Computed values

HSE03 run on BeLi₂GeSe₄ [I4̄] finished: electron band mass = 0.69 m_0
HLE17 run on SnSr₂I₆ [C2/m], atomically thin sheet, layer count 2 finished: electron band mass = 0.70 m_0
OFR2 run on AuRb₃K₂O₂Te [Pmm2] (remark: doubtful) finished: electron band mass = 0.98 m_0
DFT-LDA run on ordered BiSe₀.₅S₁.₅ [Cm] (remark: doubtful) finished: electron band mass = 0.37 m_0
DFT (r2SCAN) run on Na₄Ba₄Se₃SF₄ [I4mm] finished: electron band mass = 0.37 m_0
HSEsol run on MgGeF₄ [P1], atomically thin sheet, layer count 2 finished: electron band mass = 1.45 m_0
r2SCAN+D3(BJ) run on HgCa₂Br₆ [C2/m], atomically thin sheet, layer count 2 finished: electron band mass = 0.58 m_0
DFT-LDA run on Tl₂PdF₆ [P3̄m1] finished: electron band mass = 2.21 m_0
DFT (r2SCAN) run on ordered Ga₁.₅Al₀.₅Se₀.₅Te₂.₅ [Cm] finished: electron band mass = 0.20 m_0
DFT (r2SCAN) run on LaSO [Cmce] finished: electron band mass = 0.66 m_0
hybrid DFT (HSE06) run on SrO₃ [Aea2] finished: electron band mass = 1.14 m_0
BEEF-vdW run on calcium metavanadate (CaV₂O₆) [C2/c] finished: electron band mass = 2.65 m_0
mTASK run on Ga₅As₃Se₃ [Pmm2] finished: electron band mass = 0.14 m_0
DFT (r2SCAN) run on ordered MgGeSb₁.₅As₀.₅ [C2] finished: electron band mass = 0.08 m_0
hybrid DFT (HSE06) run on ordered Sr₃Sn₀.₅Ge₀.₅O [Imm2] finished: electron band mass = 0.11 m_0
DFT (PBEsol) run on RhKCs₂Cl₆ [Fm3̄m] finished: electron band mass = 0.84 m_0